Simulation summary

| Formula | Symmetry | System | Functional | Remark | E_vac − E_F [eV] |
|---|---|---|---|---|---|
| CuSn2 | Fm-3m | (311) surface, 9.6 Å film | r2SCAN+SOC | - | 4.2 |
| La2Ag2O5 | C2/m | (100) surface, 6.1 Å film | r2SCAN+D3(BJ) | - | 4.8 |
| CrPd4 (001) | I4/m | film thickness 5.8 Å | HSEsol | not the ground state | 4.8 |
| YIrZn (100) | Cmcm | film thickness 8.3 Å | PBEsol | - | 3.5 |
| Ti6Ta2Mo (0001) | P-3 | film thickness 11.2 Å | PBEsol | - | 3.5 |
| B19 MoRh (001) | - | film thickness 4.8 Å | HISS | - | 5.0 |
| Sc3CoAg2 | Cmmm | (010) surface, 13.7 Å film | HSE12s | - | 3.4 |
| La3Ir | - | (100)-oriented film, approximately 11 Å thick, with Y on the outermost La sites | HSE12s | - | 3.0 |
| FeCo2Ni2 (110) | I4mm | film thickness 7.0 Å | HSE06 | doubtful | 4.2 |
| In5Ge | - | (010) film, about 8 Å thick | HSE06 | doubtful | 3.9 |
| Y3PSb2 | I4/mmm | (100) surface, 10.5 Å film | PBEsol | - | 3.9 |
| β-PtO2 (110) | Pnnm | film thickness 12.7 Å | PBEsol | - | 6.8 |